Simulation summary

[r2SCAN+rVV10 with HSE06 band edges] SrTiO3 (100) [Pm-3m] contacted by Pd (100) [Fm-3m] (remark: this method failed a lab check: a barrier's change between two metals on one substrate): n-SBH = 0.68 eV, p-SBH = 2.65 eV
[r2SCAN+rVV10] monolayer h-BN on Au(100): unrelaxed work of adhesion = 0.451 J/m2, interfacial separation d_int = 3.214 Å, contact work function = 5.120 eV, shift of the vacuum level caused by the 2D overlayer = -0.778 eV
[r2SCAN+rVV10 with HSE06 band edges] Na2Te (110) [Fm-3m]/BN (110) [F-43m] heterojunction: valence band discontinuity ΔEv (positive if higher in Na2Te) = 1.72 eV, conduction band discontinuity ΔEc (positive if higher in Na2Te) = -1.35 eV
[r2SCAN+rVV10] R-3c Ba3W2O9(01-12) on Cc Cu2GeS3(010): ideal work of separation (W_sep) = 0.65 J/m2, shortest film–substrate distance = 1.83 Å, interface dipole = -1.74 eV
[r2SCAN+rVV10] Tm (10-10) [P6_3/mmc] deposited on Cu2CdSiSe4 (110) [Pmn2_1] (remark: this method failed a lab check: work of separation): ideal work of separation (W_sep) = 2.26 J/m2
[r2SCAN+rVV10 with HSE06 band edges] P-31m CdAs2O6(10-12) on P4/nmm BaHCl(001): valence band discontinuity ΔEv (positive if higher in CdAs2O6) = -2.33 eV, conduction band discontinuity ΔEc (positive if higher in CdAs2O6) = -2.54 eV
[r2SCAN+rVV10] CuAu (101)/RuO2 (101): separation work = 1.52 J/m2, adhesion work (no more than twice the surface energy of the metal) = 1.52 J/m2, equilibrium contact angle = 85 degrees, equilibrium interface separation deq = 1.63 Å
[r2SCAN] NiGe(101)/Ge(111) contact with N dopant atoms on interfacial Ge sites, 1.79×10¹⁴ cm⁻² (remark: another sort of site lies lower; an idealized interface; this method failed its lab check): ΔE vs. main interface site (Ge site, Ge interior) = 2.10 eV, energy change on moving the solute from the main interface site to a substitutional site in the 6th Ge atomic layer = 2.02 eV, solute energy relative to the main interface site (Ge site, third atomic layer on the Ge side) = 1.76 eV, energy difference ΔE for Ge-site substitution in the first Ge atomic layer, measured from the main interface site = 1.06 eV, relative energy when substituting for Ge in the first NiGe atomic layer (main interface site = 0) = 0.00 eV, ΔE(X_Ge, interface) vs. main interface site = 0.59 eV
[r2SCAN+rVV10] Bi2OS2 (001) [P4/nmm] deposited on GaSe (0001) [P-6m2]: ideal work of separation (W_sep) = 0.26 J/m2, shortest film–substrate distance = 3.63 Å, interface dipole = 0.07 eV
[r2SCAN+rVV10] NbN (10-10) [P-6m2] deposited on La2O2Se (01-11) [P-3m1]: shortest film–substrate distance = 1.92 Å, interface dipole = 2.13 eV
[r2SCAN+rVV10] R-3m Y2C(0001) on P3m1 CuScS2(11-20): shortest film–substrate distance = 2.72 Å, interface dipole = 0.09 eV
[r2SCAN with HSE06 band edges] Nb3Co on a HfO2 substrate (remark: a learned potential made the glass; doubtful): p-SBH = 4.106 eV
[a dielectric-dependent hybrid + spin-orbit coupling] KTaO3/BaSnO3 heterostructure on NdScO3(001) (remark: this method failed a lab check: barrier for electrons): conduction band discontinuity ΔEc (positive if higher in BaSnO3) = -0.453 eV
[r2SCAN+rVV10 with HSE06 band edges] MgAl2O4 (110) [Fd-3m] contacted by IrO2 (100) [P4_2/mnm] (remark: this method failed a lab check: a barrier's change between two metals on one substrate): n-SBH = 4.81 eV, p-SBH = 2.46 eV
[r2SCAN+rVV10] Cu (111)/corundum-type In2O3 (01−12) (remark: this method failed a lab check: a work of adhesion's change between two substrates): separation work = 1.67 J/m2, adhesion work (no more than twice the surface energy of the metal) = 1.67 J/m2, equilibrium contact angle = 96 degrees
[r2SCAN+rVV10] LaOBr (001) [P4/nmm] deposited on Pt (100) [Fm-3m] (remark: an idealized interface; this method failed its lab check): inverse interfacial capacitance density in the static limit = -0.5 m²/F, ΔEOT in the static (relaxed-ion) limit = -0.2 Å
[r2SCAN+rVV10] C (100) [Fd-3m] deposited on AgBr (100) [Fm-3m]: shortest film–substrate distance = 2.00 Å
[r2SCAN+rVV10] Cu(111) on HfGeO4(001) (scheelite structure) (remark: this method failed a lab check: a work of adhesion's change between two substrates): separation work = 0.73 J/m2, adhesion work (no more than twice the surface energy of the metal) = 0.73 J/m2, equilibrium contact angle = 127 degrees
[r2SCAN+rVV10] Ni (001)/SnO2 (110) (remark: this method failed a lab check: a work of adhesion's change between two substrates): separation work = 2.04 J/m2, adhesion work (no more than twice the surface energy of the metal) = 2.04 J/m2, equilibrium contact angle = 108 degrees
[r2SCAN] LuSi/Si (111) Schottky junction: interface energy per unit area = 0.97 J/m2
[r2SCAN] LaRh3 on SiGe(110): interface energy per unit area = -1.13 J/m2
[r2SCAN+rVV10] CoSi2 (111)/single-layer MoSSe (S side down): unrelaxed work of adhesion = 0.420 J/m2, interfacial separation d_int = 2.873 Å, contact work function = 5.274 eV, shift of the vacuum level caused by the 2D overlayer = -0.810 eV
[r2SCAN+rVV10 with HSE06 band edges] P-3m1 Co2AlSi2(01-11) on P-4m2 InGaAs2(001) [zincblende (100)] (remark: this method failed a lab check: a barrier's change between two metals on one substrate): n-SBH = 0.05 eV, p-SBH = 0.51 eV
[r2SCAN+rVV10] ZnP2 (001) [P4_32_12] deposited on Cs2S3 (010) [Cmc2_1]: ideal work of separation (W_sep) = 0.46 J/m2, shortest film–substrate distance = 2.39 Å, interface dipole = 3.02 eV
[r2SCAN+rVV10 with HSE06 band edges] Cu (110)/single-layer WS2 (remark: this method failed a lab check: a barrier's change between two contacts, against spectra): n-SBH = 0.563 eV, p-SBH = 1.504 eV
[r2SCAN+rVV10] Pb (111)/baddeleyite-type ZrO2 (−111) (remark: this method failed a lab check: a work of adhesion's change between two substrates): separation work = 0.47 J/m2, adhesion work (no more than twice the surface energy of the metal) = 0.47 J/m2, equilibrium contact angle = 90 degrees
[r2SCAN with hybrid band edges] amorphous Al0.8Mg0.2O1.4 on Ge (remark: a learned potential made the glass; this method failed its lab check): conduction band offset (CBO, barrier for electrons) = 2.925 eV, valence band offset (VBO, barrier for holes) = 3.44 eV
[r2SCAN+rVV10] Co(0001) on ZrSiO4(101) (zircon structure) (remark: this method failed a lab check: a work of adhesion's change between two substrates): separation work = 1.34 J/m2, adhesion work (no more than twice the surface energy of the metal) = 1.34 J/m2, equilibrium contact angle = 118 degrees
[r2SCAN with HSE06 band edges] Ti3Cu4/3C-SiC (001) Schottky junction (remark: this method failed its lab check): n-SBH = -0.25 eV, p-SBH = 2.47 eV
[r2SCAN] NbAl3/SiGe (001) Schottky junction: interface energy per unit area = 1.22 J/m2
[r2SCAN+rVV10] Na (110)/Zr-terminated SrZrO3 (010) (remark: this method failed a lab check: a work of adhesion's change between two substrates): separation work = 0.66 J/m2, adhesion work (no more than twice the surface energy of the metal) = 0.53 J/m2, equilibrium contact angle = 0 degrees
[HSE06 + spin-orbit coupling] In0.625Al0.0625Ga0.3125P/GaAsP (P content 43.75%) heterostructure on GaAs(001): conduction band discontinuity ΔEc (positive if higher in GaAs0.5625P0.4375) = 0.156 eV, valence band discontinuity ΔEv (positive if higher in In0.625Al0.0625Ga0.3125P) = -0.321 eV, computed band gap of In0.625Al0.0625Ga0.3125P = 1.837 eV, computed band gap of GaAs0.5625P0.4375 = 1.672 eV